First-principles data

| Compound | Symmetry | Functional | Result |
|---|---|---|---|
| Rh-In compound Rh2In | Pnma | DFT-r2SCAN | interband ε2 (0.5 eV) 91; interband ε2 (0.75 eV) 61; interband ε2 (1 eV) 58; interband ε2 (1.25 eV) 52; interband ε2 (1.5 eV) 41; interband ε2 (2 eV) 21 |
| strontium gallium silicide (Sr2Ga3Si2) | C2/m | DFT-r2SCAN | reflectance (450 nm) 54 %; reflectance (550 nm) 50 %; reflectance (633 nm) 50 %; reflectance (650 nm) 50 % |
| thallium scandium plutonium oxide (TlSc2PuO8) | Cmmm | DFT-r2SCAN | mean Bader basin volume (Tl) 15.8 Å³; mean Bader basin volume (Sc) 8.7 Å³; mean Bader basin volume (Pu) 12.8 Å³; mean Bader basin volume (O) 13.8 Å³ |
| strontium nickel hafnium sulfide (Sr2NiHfS5) | Cmc2_1 | r2SCAN shifted to the HSE06 gap | refractive index at long wavelengths 2.52; electronic permittivity 6.33; refractive index at 589 nm 2.81; birefringence at long wavelengths 0.285; birefringence at 589 nm 0.465; onset of direct absorption at 1 per μm 1.52 eV |